Computed values

HSE06 hybrid DFT gives Na6HgBr6Cl2 (space group Fm-3m) a calculated direct gap Eg^dir of 3.09 eV, a calculated band gap in the presence of spin-orbit coupling of 3.05 eV and a calculated spin-orbit-corrected direct band-gap energy of 3.05 eV.